Calculated properties

formula & symmetry & method & result \\
\hline
bismuth cobalt titanium oxide (Bi2CoTiO6) & No. 14 & r2SCAN+U & net magnetic moment μ 0.00 μB/atom \\
intermetallic Y2IrAuAl4 & No. 38 & DFT-r2SCAN & Drude plasma frequency 3.73 eV; root-mean-square Fermi velocity 5.45 ×10⁵ m/s; electrical resistivity times electron MFP 20.7 ×10⁻¹⁶ Ω m²; smallest intraband plasma frequency 2.48 eV; maximum plasma frequency 4.91 eV; resistivity–mean free path product along the best axis 12.4 ×10⁻¹⁶ Ω m² \\
barium copper silver antimonide (Ba2Cu3AgSb4) & No. 115 & r2SCAN+rVV10 & Drude plasma frequency 4.37 eV; root-mean-square Fermi velocity 7.40 ×10⁵ m/s; electrical resistivity times electron MFP 20.4 ×10⁻¹⁶ Ω m²; smallest intraband plasma frequency 2.37 eV; maximum plasma frequency 5.09 eV; resistivity–mean free path product along the best axis 15.4 ×10⁻¹⁶ Ω m² \\
CeB2O4Cl & No. 2 & r2SCAN+U & elastic modulus c44 20.0 GPa; elastic modulus c55 16.6 GPa; elastic modulus c66 49.4 GPa; elastic modulus c14 3.6 GPa; elastic modulus c15 -0.6 GPa; elastic modulus c16 6.1 GPa \\